Calculated properties

Calculations on B3 Ni1 V1 in Cmcm, #63 (face: (0 1 0)) with PBEsol yield an average surface energy γ_avg of the Wulff particle of 2.26 J m⁻², a largest {hkl} Wulff area fraction of 66 %, an ECS flatness of 1.15, a degree of elongation of the equilibrium particle shape of 1.06, a sphericity of the Wulff shape of 0.89 and a formation energy of a 5-nanometer particle of -0.457 eV/atom.